Calculated properties

Cd$_3$Zn$_3$TeS$_2$Se$_3$ (#157)
functional: Stillinger-Weber (force field)
bulk modulus B$_0$: 65 GPa

Rb$_2$PtGe$_2$ (#164)
functional: DFT-PBE
enthalpy of formation: -0.09 eV/atom

HgZnTe$_2$ (#160), -1.2% equibiaxial strain in (0001)
functional: PBEsol+D3(BJ)
computed E$_{gap}$: 0.00 eV

LiNbO3-type zinc metagermanate (#161), -2% equibiaxial strain in (10$\bar{1}$0)
functional: HSE06@PBE
computed direct gap E$_g$,dir: 3.332 eV

InAlPAs (#25), -0.75% equibiaxial strain in (001)
functional: MACE-MPA-0 (machine-learned potential)
volume: 24.6 Å^3/atom

rock-salt neodymium monotelluride
functional: DFT-PBE
lattice constant a: 6.447 Å
ρ: 6.737 g/cc
mean NN distance: 3.224 Å
measured: a = 6.282 Å (NaCl type), density = 7.4 g/cm³ (cubic, theoretical density)

AuScZn2 (Fm-3m)
functional: DFT-PBE
volume: 16.6 Å^3/atom

Sc$_3$Al$_2$InN$_6$ (#25)
functional: DFT (LDA)
computed E$_{gap}$: 0.91 eV

2H-CuAlO2 (P63/mmc), +1.2% biaxial strain in the (0001) plane
functional: GW (G₀W₀@PBE)
computed direct gap E$_g$,dir: 3.080 eV

Sn$_3$HfF$_{10}$ (#47), under 12 GPa
functional: PBE0@PBE
computed direct gap E$_g$,dir: 4.007 eV

Sc$_5$InN$_6$ (#12)
functional: PET-OMAD-S (machine-learned potential)
G$_{Hill}$: 135.6 GPa
Young's modulus E in the Hill approximation: 331.1 GPa

In$_3$P$_2$Sb (#156)
functional: DFT-PBEsol
bulk modulus B$_0$: 55 GPa

SnPtSe4 (P3m1)
functional: PBE+D3(BJ)
volume: 23.1 Å^3/atom

ordered In0.25Ga0.25Al0.5N (Pm, monoclinic)
functional: BLYP
enthalpy of formation: -0.92 eV/atom

SiGe (#164), +1.5% equibiaxial strain in (0001)
functional: PET-OMAD-S (machine-learned potential)
strain-induced change in total energy: 5.073 meV/atom
mean in-plane stress σ$_∥$ (positive = tensile): 2.488 GPa

CdZn6Se3Te4 (R3m), +1% biaxial strain in the (0001) plane
functional: DFT-PBEsol
strain-induced change in total energy: 1.456 meV/atom
mean in-plane stress σ$_∥$ (positive = tensile): 0.981 GPa

Si$_3$Ge$_5$ (#215), -1% equibiaxial strain in (001)
functional: DFT-PBE
remark: without LO-TO splitting
highest Γ-point phonon frequency: 399 cm^-1

fcc titanium
functional: GFN1-xTB (tight binding)
bulk modulus B$_0$: 153 GPa
measured: Ti (P63/mmc): bulk modulus = 104 GPa (293 K)

GeSi$_3$O$_8$ (#143)
functional: PBE0@PBE
computed direct gap E$_g$,dir: 7.559 eV

HfZrN$_2$Br$_2$, two-dimensional crystal
functional: DFT-PBE
hole effective mass (harmonic mean over directions): 1.430 m_e

elpasolite-type Rb$_2$NaAlF$_6$
functional: PBEsol+D3
volume: 14.0 Å^3/atom

SnSiGe$_2$ (#122), +2% [001] uniaxial strain
functional: GFN1-xTB (tight binding)
remark: without LO-TO splitting
highest Γ-point phonon frequency: 351 cm^-1

RbAu3S2 (C2/m)
functional: DFT-r2SCAN
remark: doubtful
hole effective mass (harmonic mean over directions): 1.483 m_e

Mg$_2$FeRhNi$_4$C$_2$ (#139)
functional: PET-OMat-S (machine-learned potential)
remark: without LO-TO splitting
highest Γ-point phonon frequency: 779 cm^-1